First-principles data

| crystal | symmetry | case | functional | remark | substitution energy [eV] |
|---|---|---|---|---|---|
| Ta3B2 | P4/mbm | Ti-for-Ta substitution (TiTa) (12-fold site), 1 in 18 | rMS-RPBEl | doubtful: it includes the strain energy of another functional's geometry | -0.08 |
| Al5In3PAs7 | Cm | Ge-for-Al substitution (GeAl) (site 2 of 5), 1 in 15 | BLYP+D3 | doubtful: it includes the strain energy of another functional's geometry | 1.85 |
| delta-MoN | P63mc | Ag substituting for Mo (site 1 of 2), 1 in 16 | r2SCAN | - | 4.14 |
| ZnCd3Se2Te2 | Pm | Cl-for-Se substitution (ClSe) (next to 3 Cd and 1 Zn), 1 in 8 | LDA | doubtful: it includes the strain energy of another functional's geometry | 0.47 |
| MgLa2Co2 | P4/mbm | Rh substituting for Co, 1 in 12 | PET-OMat-S (machine-learned potential) | doubtful: it relaxed to a cell whose proportions differ from the given one's by over 8% | -1.26 |
| HfAsP | P4/nmm | vanadium-for-Hf substitution, 1 in 8 | r2SCAN | - | 1.86 |
| VIr2Al8 | Immm | Ge substituting for Al (next to 7 Al, 3 Ir and 1 V), 1 in 32 | PBEsol | - | 0.67 |
| Ti2B3 | C2/c | Al-for-B substitution (AlB) (site 3 of 3), 1 in 30 | r2SCAN+D3(BJ)-ATM | doubtful: it includes the strain energy of another functional's geometry | 3.37 |